First-principles data

Task: estimate the r2SCAN+rVV10 result for the reaction [C4H9N]H* + RuO4 → [C4H9N]ORuO2(OH)* at a full inhibitor layer of butylamine (bound by BuNH2 → C4H10N* + ½ H2; 6.1 per nm²) on pristine Cu(111) (1.48 nm² supercell) (remark: an unconfirmed saddle).
Answer: Bader charge of the reacting C atom at the transition state -0.08 e and Bader charge of the reacting H atom at the transition state 0.45 e

Task: estimate the r2SCAN result for an O atom (bonded to 1 In, 1 Ga and 2 Zn at 1.86 to 2.43 Å) in amorphous oxide with a metal composition of In:Ga:Zn = 5:1:3 (melt-quench model no. 1, without defects) (remark: such values missed their lab check; a learned potential made the glass).
Answer: C_Q (e²qQ/h) of ¹⁷O -2.82 MHz and asymmetry parameter of the nuclear quadrupole interaction 0.33

Q: What does transition-state theory on r2SCAN+rVV10 give for the reaction [C4H9O3P]H* + MoF6 → [C4H9O3P]MoF5* + HF at a full inhibitor layer of butylphosphonic acid (bound by BuPO3H2 + OH* → PC4H10O3* + H2O; 3.4 per nm²), less one molecule per cell, on amorphous SiO2 with 4.1 OH per nm² (1.45 nm² cell, gas at 10 Pa) (remark: not checked against measurements; a higher saddle may lie on the way; from a constrained structure, not a true saddle; one patch of a glass that a learned potential made; the products lie above the transition state; the slab has a lower form; the top may be a constrained point on the way into the layer; with estimated vibrations)?
A: The Arrhenius activation energy of the reaction from the adsorbed state at 400 °C is 0.91 eV, the log10 of the attempt frequency for reaction from the adsorbed state in s⁻¹ at 400 °C is 13.2, the log10 of the first-order rate constant for reaction of the adsorbed species, in s⁻¹, at 400 °C is 6.4 and the log10 of the probability of reaction per gas-surface collision at 400 °C is -4.1.

Task: estimate the RPA+rSE@PBEsol//r2SCAN+rVV10 result for HF/OH:4H-SiC(0001), with each top-layer Si bonded to a single OH (adsorbed without dissociation, 1.02/nm²) (remark: not checked against measurements; an idealized termination).
Answer: adsorbate binding energy E_b (more negative = stronger binding) -0.46 eV

Q: What does ωB97M-V/SMD//B3LYP-D4 give for the first transition state in the aqueous cleavage of the Si-O bond of Si(OH)3-OSi(OH)3 (a cluster model of SiO2) by acid hydrolysis with H3O⁺ (2 further explicit waters, etchant at 1 mol/L, associative path; at this point: Si-O forms and H transfer)?
A: The WBI(Si–O_leaving) is 0.50, the partial charge on the central Si from IAO population analysis is 1.90 e, the net atomic charge of the leaving O from IAO population analysis is -0.90 e and the WBI of the forming Si–O bond is 0.27.

Task: estimate the r2SCAN+rVV10 result for Au_3 cluster on hydroxylated α-Al2O3(0001) with 15.3 bridging OH groups per nm² (most stable flat-lying geometry) (remark: may include a change of the surface itself; the flat form isn't level).
Answer: shortest Au-Au distance in the cluster 2.52 angstrom, d_min(O_surf) 2.16 angstrom, cluster charge by Bader (QTAIM) partitioning -0.12 e, cluster-projected net spin moment, Hirshfeld scheme 0.8 μ_B and adhesion energy from a single-point free-cluster reference at the supported geometry (positive if bound) 1.57 eV

Task: estimate the PBE0-D3(BJ)/SMD//B3LYP-D4 result for the aqueous cleavage of the Ge-H bond of GeH(GeH3)2-H (a cluster model of germanium) by HF2⁻ (4 further explicit waters, etchant at 1 mol/L, direct path with no adduct) (remark: this method missed its lab check; the change with temperature is unreliable; ωB97M-V's barriers for Ge and SiGe are far above those from measured etch rates).
Answer: per-bond log10 TST rate (rate in s⁻¹) for 1 M etchant at T = 80 °C -8.2

Task: estimate the r2SCAN+rVV10 result for wurtzite GaN with Sc on 50% of the cation sites, with the dopants confined to every second basal plane (stress-free, Ga24Sc24N48 cell, uniform polarization reversal through the layered hexagonal structure) (remark: not checked against measurements).
Answer: polarization switching barrier 100.8 meV per formula unit and ΔE between final and initial polarization states, E_final − E_initial, with dopants kept on their original sites 0.1 meV per formula unit

Task: estimate the B2GP-PLYP-D3(BJ)//ωB97X-D3(BJ) result for the gas-phase dissociative ionization e⁻ + TiCl3I → TiCl3⁺ + I + 2 e⁻ (remark: not checked against measurements).
Answer: thermochemical threshold E_th(0 K) 11.47 eV

Q: What does transition-state theory on optB88-vdW//r2SCAN+rVV10 give for the reaction Mo(PhEt)2 → Mo(PhEt)* + PhEt* (Mo(PhEt)2 = bis(ethylbenzene)molybdenum) at a full inhibitor layer of butanal (bound by butanal → C4H7O* + ½ H2; 5.6 per nm²), less one molecule per cell, on clean TiN(100) surface (1.78 nm² periodic slab, gas held at 10 Pa) (remark: not checked against measurements; from a constrained structure, not a true saddle; with estimated vibrations)?
A: The log10 of the first-order rate constant for reaction of the adsorbed species, in s⁻¹, at 250 °C is -67.5.

Task: estimate the RPBE result for the coincidence interface of RuAl(110) with Al-terminated α-Al2O3(0001) (coincidence-site match of 8:5 surface cells, θ = 0°, Al2O3 strain 2.3%, 0.3%) (remark: the same calculation in r2SCAN missed its lab check; an idealized interface; a lower structure may exist; the conductor's atoms have changed the termination; the interface was relaxed in a higher electronic state; its electronic or magnetic state is unsure).
Answer: W_ad 1.42 J/m^2

Task: estimate the ωB97M-V/SMD//B3LYP-D4 with no outer waters result for the aqueous equilibrium [In(H2O)6]³⁺ + C6H5O7³⁻ ⇌ [In(C6H5O7)(H2O)3] + 3 H2O (ligand, in any protonation state: citrate) (remark: this method missed its lab check; the method's mean absolute error on like measurements is 8.1 log units).
Answer: log stability constant (log₁₀ K) at 25 °C 30.0 and standard molar Gibbs energy of reaction at 25 °C -171.4 kJ mol⁻¹

Task: estimate the HSE06-D3(BJ)//r2SCAN+rVV10 with a ωB97M-V cluster correction result for the reaction GeCl2(g) + H* → GeHCl2* (insertion in a surface bond) at a surface Ge atom next to Si on H/Si(001)-(2×1) surface (2.36 nm² supercell) (remark: not checked against measurements).
Answer: ΔE_ads of the pre-reaction complex (negative when bound) -0.62 eV and reaction energy relative to the separated reactants -1.08 eV

Task: estimate the r2SCAN result for substitutional N at the O site in amorphous Ga2O3 (Ga–O bond distances of 1.86, 1.90 and 1.92 Å at this oxygen site before the defect is introduced) (remark: a learned potential made the glass; not checked against measurements, and a related check on crystals missed; the RPA puts such levels lower in energy; one site in one model).
Answer: charge-state transition level (1+/1-) under the CBM 1.21 eV

Task: estimate the binary-encounter-Bethe (BEB) theory on Hartree-Fock orbitals with an ωB97M-V threshold result for gaseous FeCl(CO) (name: carbonylchloroiron) (remark: not checked against measurements; Hartree-Fock's electronic state may differ from DFT's).
Answer: k_iz (Maxwellian, T_e = 2 eV) 1.9e-16 m³/s, k_iz (Maxwellian, T_e = 3 eV) 1.5e-15 m³/s, k_iz (Maxwellian, T_e = 5 eV) 1e-14 m³/s and k_iz (Maxwellian, T_e = 10 eV) 5.5e-14 m³/s

Task: estimate the a collision-limit estimate on ωB97M-V//PBE0-D3(BJ) result for the gas-phase reaction ZnMeF → ZnMe + F (remark: not checked against measurements).
Answer: upper bound on log10(k∞/s⁻¹) at 200 °C -42.2, upper bound on log10(k∞/s⁻¹) at 300 °C -31.9 and upper bound on log10(k∞/s⁻¹) at 400 °C -24.6